First-principles data

| crystal | space group | case | method | remark | WF [eV] |
|---|---|---|---|---|---|
| monoclinic Li2Ta3N5(100) surface | C2/m | film thickness 9.7 Å | r2SCAN | - | 2.98 |
| CoSb2O3Br2 | - | Pb-for-Sb substitution in a sheet, 25% Pb substitution | vdW-DF2 | not the ground state; doubtful | 6.06 |
| PdGa3 | - | (100)-oriented slab, slab thickness of about 8 Å | PBEsol | - | 4.10 |
| orthorhombic Y6Rh5Pd(010) surface | Cmmm | film thickness 7.2 Å | PBEsol | - | 3.65 |
| orthorhombic LaAgZn2(001) surface | Pnma | film thickness 15.3 Å | SOGGA | - | 2.82 |
| cubic Mg2AuAg(110) surface | Fm-3m | film thickness 6.9 Å | HSE06 | - | 3.98 |
| Ir3Ni | P-6m2 | (11-20) surface, 4.0 Å film | r2SCAN | - | 4.76 |
| orthorhombic BiSb3Te6(100) surface | Imm2 | film thickness 8.7 Å | r2SCAN | - | 4.39 |